Pd<sub>2</sub>Co<sub>3</sub>Fe (P3m1, #156), (11-20) surface, 7.8 Å thick film | LDA | density of states within about 0.2 eV of the Fermi energy: 1.031 states/eV per atom | near-E<sub>F</sub> spin polarization: -70.34 % | maximum site-projected spin moment: 3.067 μ_B
α-quartz silicon(IV) oxide, Nb<sub>Si</sub>, on 1 of 9 sublattice sites | GGA-PBEsol (remark: doubtful: differences from other cells or methods may come from unequal k-meshes, smearings or other settings) | maximum site-projected spin moment: 0.428 μ_B
GaIn<sub>3</sub>Sc<sub>2</sub>N<sub>6</sub> (C2/m, #12), (100) surface, 14.4 Å thick film | r²SCAN | specific surface energy: 2.00 J/m²
NiAs-type nickel polonide, (10-10) surface, 14.4 Å thick film | HSE (remark: doubtful: it includes the strain energy of another functional's geometry) | specific surface energy: 0.49 J/m²